Q: What does r²SCAN+rVV10 give for low-pressure Mg$_3$BN$_3$(10$\bar{1}$0)?
A: The E$_{vac}$ − E$_{VBM}$ is 3.8 eV.

Q: What does r²SCAN give for SrCa$_2$Te$_2$I$_2$(0001) (R$\bar{3}$m)?
A: The E$_{vac}$ − E$_{VBM}$ is 6.2 eV.

Task: estimate the r²SCAN result for Sr$_2$GeN$_2$(0 0 1) (P4$_2$/mbc).
Answer: E$_{vac}$ − E$_{VBM}$ 2.8 eV

Q: What does r²SCAN give for Mg$_2$OSe(0 0 1) (Pmmn)?
A: The E$_{vac}$ − E$_{VBM}$ is 5.5 eV.

Q: What does r²SCAN+rVV10 give for yellow InCl(1 1 0)?
A: The E$_{vac}$ − E$_{VBM}$ is 5.2 eV.

Q: What does r²SCAN give for Mg$_3$Ru(SO$_4$)$_4$(1 1 2) (C2/m)?
A: The E$_{vac}$ − E$_{VBM}$ is 5.7 eV.

Task: estimate the r²SCAN+rVV10 result for the (102) surface of CaBe2As2 (Pnma).
Answer: E$_{vac}$ − E$_{VBM}$ 3.1 eV

Q: What does r²SCAN+rVV10 give for ThGeS$_4$(1 0 1) (I4$_1$/a)?
A: The E$_{vac}$ − E$_{VBM}$ is 6.3 eV.

Task: estimate the r²SCAN+rVV10 result for AgAuSc$_2$O$_4$(0 0 1) (P2/c).
Answer: E$_{vac}$ − E$_{VBM}$ 5.3 eV

Task: estimate the r²SCAN result for LiMgAlO$_3$(11$\bar{2}$2) (P3$_1$12).
Answer: E$_{vac}$ − E$_{VBM}$ 5.5 eV

Q: What does r²SCAN give for the (100) surface of BaPbO2 (P21/c)?
A: The E$_{vac}$ − E$_{VBM}$ is 5.1 eV.

Task: estimate the r²SCAN result for Na$_2$S$_2$O$_7$(0 0 1) (P$\bar{1}$).
Answer: E$_{vac}$ − E$_{VBM}$ 7.7 eV

Task: estimate the r²SCAN+rVV10 result for KLiSc$_2$Te$_4$(1 3 0) (Cmcm).
Answer: E$_{vac}$ − E$_{VBM}$ 4.8 eV

Q: What does r²SCAN give for the (100) surface of DyVO4 (I41/amd) (remark: 4f levels left out)?
A: The E$_{vac}$ − E$_{VBM}$ is 7.6 eV.

Q: What does r²SCAN+rVV10 give for the (001) surface of Y4O3(O2)3 (C2/m)?
A: The E$_{vac}$ − E$_{VBM}$ is 6.2 eV.

Task: estimate the r²SCAN+rVV10 result for TlY$_2$Cl$_7$(0 0 1) (P2$_1$/c).
Answer: E$_{vac}$ − E$_{VBM}$ 7.7 eV

Task: estimate the r²SCAN result for MgAl$_2$SiN$_4$(1 0 2) (I$\bar{4}$2m).
Answer: E$_{vac}$ − E$_{VBM}$ 5.2 eV

Q: What does r²SCAN+rVV10 give for ZnInSnN$_3$(0 1 0) (Cc)?
A: The E$_{vac}$ − E$_{VBM}$ is 5.4 eV.

Q: What does r²SCAN give for CuInGaO$_4$(1 1 0) (P2/m)?
A: The E$_{vac}$ − E$_{VBM}$ is 5.4 eV.

Q: What does r²SCAN give for langasite-type Sr$_3$Ga$_2$Ge$_4$O$_{14}$(10$\bar{1}$0)?
A: The E$_{vac}$ − E$_{VBM}$ is 5.7 eV.

Task: estimate the r²SCAN result for Sc$_2$O$_3$(0001) (R$\bar{3}$m).
Answer: E$_{vac}$ − E$_{VBM}$ 8.1 eV

Q: What does r²SCAN+rVV10 give for the (001) surface of Pb2(BF4)F3 (P-1)?
A: The E$_{vac}$ − E$_{VBM}$ is 8.3 eV.

Q: What does r²SCAN+rVV10 give for SnGe$_5$(2 $\bar{1}$ 0) (P$\bar{1}$)?
A: The E$_{vac}$ − E$_{VBM}$ is 4.9 eV.

Q: What does r²SCAN give for the (010) surface of Zn2Br2ClF (Cmc21)?
A: The E$_{vac}$ − E$_{VBM}$ is 6.9 eV.

Task: estimate the r²SCAN result for Na$_2$Ti$_5$O$_{10}$(0 0 1) (Cmcm).
Answer: E$_{vac}$ − E$_{VBM}$ 1.4 eV

Q: What does r²SCAN give for SmF$_3$(0 1 0) (Pnma) (remark: 4f levels left out)?
A: The E$_{vac}$ − E$_{VBM}$ is 9.3 eV.

Q: What does r²SCAN give for the (210) surface of Tm2BeO4 (Pnma) (remark: 4f levels left out)?
A: The E$_{vac}$ − E$_{VBM}$ is 5.9 eV.

Task: estimate the r²SCAN result for the (0001) surface of YF3 (P-3c1).
Answer: E$_{vac}$ − E$_{VBM}$ 9.2 eV

Q: What does r²SCAN give for Sr$_2$Ca$_7$(O$_2$)(OH)$_{16}$(0 0 1) (C2/m)?
A: The E$_{vac}$ − E$_{VBM}$ is 4.0 eV.

Task: estimate the r²SCAN+rVV10 result for InGaSe$_3$(11$\bar{2}$0) (R3m).
Answer: E$_{vac}$ − E$_{VBM}$ 6.0 eV

Task: estimate the r²SCAN result for La$_2$Sn$_2$O$_7$(1 1 0) (Fd$\bar{3}$m).
Answer: E$_{vac}$ − E$_{VBM}$ 4.8 eV

Q: What does r²SCAN give for the (110) surface of In2Ru2O7 (Fd-3m)?
A: The E$_{vac}$ − E$_{VBM}$ is 4.9 eV.